Computed values

Crystal; System; Method; Remark; Adsorbate-induced vacuum level shift relative to the adsorbate-free surface [eV]
surface of dried amorphous SiO₂, with exposed Si atoms under strain and 1.4 free OH per square nanometre; intact adsorbed AlMe2Cl, coverage 0.69 per nm²; r2SCAN on r2SCAN+rVV10 geometries; "one small patch, and a learned potential made the glass; the surface is metastable, as it has a lower form; at best metastable, as a reacted form is lower"; -0.32